Ca2V3O8 (C2/m), at 600 K by r²SCAN+U -> median heat-carrier MFP 14 nm, median phonon group velocity (heat-carrying modes) 3.8 km s⁻¹, median lifetime of heat-carrying phonons 2.9 ps